With r2SCAN, we obtain for CdGe(PO4)2 (space group C2/m) a hole mass (along b) of 1.2 m_e, a hole mass (at 18° from [101]) of 1.2 m_e and a hole mass (at 11° from [10−1]) of 6.2 m_e.